DFT results

| Formula | Space group | System | Theory | Result |
|---|---|---|---|---|
| Si3Mo2C2N3 | R3m, No. 160 | at 16 GPa | DFT-r2SCAN | DOS near EF (about ±0.2 eV) 0.198 states/eV per atom |
| Ta2Hf5 | C2/m, No. 12 | - | DFT-r2SCAN | volumetric mass density 14.18 g/cm³; nearest-neighbor distance averaged over all atoms 2.816 Å; unit-cell parameter a 10.50 Å; length of lattice vector b 4.894 Å; unit-cell parameter c 5.756 Å; conventional-cell β 96.70 degrees |
| Na4HClBr2 | P2/m, No. 10 | - | PET-OMAD-S (machine-learned potential) | bulk modulus 22 GPa |
| FeHgO | C2/m | spins alternating (010) planes | vdW-DF-C09 | largest atomic spin magnetic moment 2.577 μ_B |
| Sr3TiFe2O9 | P4/mmm, No. 123 | -1.6% uniaxial strain along [110] | DFT-PBEsol | R(589 nm) 36.55 %; refractive index at a wavelength of 589 nm 2.272; extinction coefficient k at 589 nm 1.902; refractive index at a wavelength of 193 nm 1.522; extinction coefficient k at 193 nm 0.622 |
| BeZrIrAl | P-42m, No. 111 | - | PET-OMat-S (machine-learned potential) | mean atomic volume 15 Å³/atom |
| LaYLiAl | P4mm, No. 99 | - | DFT-HSE06 | calculated bandgap energy 0.0 eV |
| Y2ZrP3 | P-3m1, No. 164 | - | LAK | DOS near EF (about ±0.2 eV) 0.261 states/eV per atom |